Simulation summary

Compound; Method; Remark; Result
Cmcm BaPdS2(110) on R3m MoS2(0001); r2SCAN+rVV10; -; "ideal work of separation 0.405 J m⁻²; shortest film–substrate distance 3.35 angstrom; interface dipole (ID) -1.17 eV"
P31c Si3N4(10-10) on F-43m AlP(110); r2SCAN+rVV10; -; "ideal work of separation 2.28 J m⁻²; shortest film–substrate distance 1.77 angstrom; interface dipole (ID) 1.53 eV"
AlSb(110) (F4̄3m)/MnPS₃(001) (C2/m) junction; r2SCAN+rVV10; -; "ideal work of separation 0.190 J m⁻²; shortest film–substrate distance 3.72 angstrom; interface dipole (ID) 0.0309 eV"
Fd-3m La2Hf2O7(110) on P21/c As2Se3(010); r2SCAN+rVV10; -; "ideal work of separation 0.331 J m⁻²; shortest film–substrate distance 2.65 angstrom; interface dipole (ID) -0.107 eV"
InN(101̄0) (P6₃mc)/BN(0001) (P6₃/mmc) junction; r2SCAN+rVV10; -; "ideal work of separation 0.496 J m⁻²; shortest film–substrate distance 1.64 angstrom; interface dipole (ID) 0.218 eV"
Li(110) on N-ended Ta2N(11−21) (ε-Fe2N structure); r2SCAN+rVV10; -; "ideal work of separation 2.04 J m⁻²; Wad (capped at 2γ_metal) 1.10 J m⁻²; contact angle 0 deg; interfacial distance 1.25 angstrom"
AlInN₂(110) (Pmc2₁) [wurtzite (10-10)]/AgCd₂GaS₄(110) (Pmn2₁) junction; r2SCAN+rVV10; -; "ideal work of separation 1.13 J m⁻²; shortest film–substrate distance 2.22 angstrom; interface dipole (ID) -0.734 eV"
Im-3m Ta(110) on Fd-3m Ge(100), fit 3; r2SCAN+rVV10; this method failed a lab check: work of separation; ideal work of separation 3.15 J m⁻²
W(110) on LaAlO3(10−10) (rhombohedral perovskite structure); r2SCAN+rVV10; this method failed a lab check: a work of adhesion's change between two substrates; "ideal work of separation 1.67 J m⁻²; Wad (capped at 2γ_metal) 1.67 J m⁻²; contact angle 125 deg"
Fm-3m Cu(100) on Pnma Sr2Ge(100), fit 3; r2SCAN+rVV10; this method failed a lab check: work of separation; ideal work of separation 1.24 J m⁻²
TmIn₃(110) (Pm3̄m)/Zr₅Te₄(110) (I4/m) junction, fit 3; r2SCAN+rVV10; -; "ideal work of separation 1.09 J m⁻²; shortest film–substrate distance 2.90 angstrom; junction contact potential 0.0373 eV"
Fd-3m C(100) on Pmn21 Ag3PSe4(110); r2SCAN+rVV10; -; "ideal work of separation 0.850 J m⁻²; shortest film–substrate distance 1.94 angstrom; interface dipole (ID) -0.303 eV"
Pt(111) (Fm3̄m)/LaSeF(0001) (P6₃/mmc) junction; r2SCAN+rVV10; this method failed a lab check: work of separation; ideal work of separation 1.76 J m⁻²
Cu₁₅Si₄(110) (I4̄3d)/ZrB₂(0001) (P6/mmm) junction; r2SCAN+rVV10; -; "ideal work of separation 3.84 J m⁻²; shortest film–substrate distance 2.54 angstrom; junction contact potential -0.251 eV"
NdTe(100) (Fm3̄m)/YF₃(010) (Pnma) junction; r2SCAN+rVV10; this method failed a lab check: work of separation; ideal work of separation 0.399 J m⁻²
Sb₂Te(0001) (P3̄m1)/TiO(201̄) (C2/m) junction; r2SCAN+rVV10; -; "ideal work of separation 1.43 J m⁻²; shortest film–substrate distance 2.76 angstrom; junction contact potential 1.46 eV"
InGa₃N₄(010) (Cm) [wurtzite (11-20)]/CrCl₃(0001) (R3̄) junction; r2SCAN+rVV10; -; "ideal work of separation 0.289 J m⁻²; shortest film–substrate distance 3.03 angstrom; interface dipole (ID) 0.196 eV"
NiSi₂(110) (Fm3̄m)/CoSn₂(100) (I4/mcm) junction; r2SCAN+rVV10; -; "ideal work of separation 1.33 J m⁻²; shortest film–substrate distance 2.53 angstrom; junction contact potential 0.266 eV"
RbTmO₂(101̄4) (R3̄m)/CaGeN₂(110) (I4̄2d) junction; r2SCAN+rVV10; -; "ideal work of separation 1.49 J m⁻²; shortest film–substrate distance 1.90 angstrom; interface dipole (ID) -1.73 eV"
Pd(111) (Fm3̄m)/CaAg(010) (Cmcm) junction; r2SCAN+rVV10; -; "ideal work of separation 2.92 J m⁻²; shortest film–substrate distance 2.65 angstrom; junction contact potential 2.65 eV"
AlAs(110) (F4̄3m)/AgAlTe₂(101) (I4̄2d) junction; r2SCAN+rVV10; -; "ideal work of separation 0.613 J m⁻²; shortest film–substrate distance 2.46 angstrom; interface dipole (ID) 0.0533 eV"
YZn(110) (Pm3̄m)/AlInAs₂(100) (P4̄m2) [zincblende (110)] junction; r2SCAN+rVV10; this method failed a lab check: work of separation; ideal work of separation 1.78 J m⁻²
Pb₂O₃(100) (P2₁/c)/Na₂S(110) (Fm3̄m) junction; r2SCAN+rVV10; -; "ideal work of separation 0.596 J m⁻²; shortest film–substrate distance 2.21 angstrom; interface dipole (ID) -0.104 eV"
ScPt(110) (Pm3̄m)/RbHgF₃(100) (Pm3̄m) junction, fit 2; r2SCAN+rVV10; this method failed a lab check: work of separation; ideal work of separation 3.61 J m⁻²
P213 CoSi(100) on Fm-3m PbS(100); r2SCAN+rVV10; this method failed a lab check: work of separation; ideal work of separation 1.45 J m⁻²
R-3 BaSnF6(01-12) on F-43m InP(110); r2SCAN+rVV10; -; "ideal work of separation 0.413 J m⁻²; shortest film–substrate distance 2.30 angstrom; interface dipole (ID) -0.0980 eV"
YSb(100) (Fm3̄m)/PtCoO₂(112̄0) (R3̄m) junction; r2SCAN+rVV10; -; "ideal work of separation 2.07 J m⁻²; shortest film–substrate distance 2.20 angstrom; junction contact potential -0.798 eV"
SrTiO₃(100) (Pm3̄m)/Cu₂ZnSiTe₄(001) (I4̄2m) junction; r2SCAN+rVV10; -; "ideal work of separation 0.715 J m⁻²; shortest film–substrate distance 1.92 angstrom; interface dipole (ID) -2.27 eV"
Mo(110) on MgAl2O4(001) (spinel structure); r2SCAN+rVV10; this method failed a lab check: a work of adhesion's change between two substrates; "ideal work of separation 1.03 J m⁻²; Wad (capped at 2γ_metal) 1.03 J m⁻²; contact angle 134 deg"
InSe(0001) (R3m)/ZrO₂(101) (P4₂/nmc) junction; r2SCAN+rVV10; -; "ideal work of separation 0.287 J m⁻²; shortest film–substrate distance 3.13 angstrom; interface dipole (ID) 0.00380 eV"
Au(111) (Fm3̄m)/Cu₂HgSiSe₄(010) (Pmn2₁) junction; r2SCAN+rVV10; this method failed a lab check: work of separation; ideal work of separation 0.880 J m⁻²
PdCu₃(100) (Pm3̄m)/AlN(112̄0) (P6₃mc) junction; r2SCAN+rVV10; this method failed a lab check: work of separation; ideal work of separation 2.08 J m⁻²